DFT results

the study of a defect (r²SCAN, against HSE06's band edges, with one trapped carrier's self-interaction removed) predicts that interstitial H in RbNaCu2Te2 (P-3m1) has a defect formation energy (DFE) with E_F at the center of the band gap, under defect-favoring growth conditions of 1.23 eV.

DFT-r2SCAN predicts that SnB6 (P-3m1) has a volume per atom of 12 A^3/atom.

DFT-r2SCAN predicts that ordered Hf0.5Ti0.5Ru (P4/mmm) has a calculated density of 11.34 g cm⁻³, an energy relative to competing phases of 40 meV per atom, a cohesive energy of the solid of 6.72 eV/atom and a total DOS at the Fermi energy of 0.21 per eV per atom.

DFT-r2SCAN predicts that a (12-2) slab of CoFeMn (P2_1/m) has a surface energy σ of 2.2 J m⁻².